Within r2SCAN+rVV10 shifted to the HSE06 gap, C12H38B4N2O6 in P-1, triclinic is found to have a 589 nm refractive index along an indicatrix axis inclined at 46° to b of 1.55, a refractive index at 589 nm for light polarized at 29° to a of 1.57 and a refractive index at 589 nm at 25° to the c axis of 1.59. BaP2TeO8 in R32 was studied in r2SCAN shifted to the HSE06 gap + spin-orbit coupling, where its n⊥c (λ = 589 nm) equals 1.96 and its refractive index along the c axis at 589 nm equals 2.00. Within r2SCAN+rVV10 shifted to the HSE06 gap, C7H11O15S2Sc3 in P-1, triclinic is found to have a refractive index at 589 nm for light polarized at 30° to a of 1.64, a refractive index at 589 nm for light polarized nearly perpendicular to the ab plane of 1.82 and a 589 nm refractive index along an indicatrix axis inclined at 33° to b of 1.82. Sr2EuTaO6 in R-3 was studied in r2SCAN shifted to the HSE06 gap, where its n⊥c (λ = 589 nm) equals 1.94 and its refractive index along the c axis at 589 nm equals 1.92.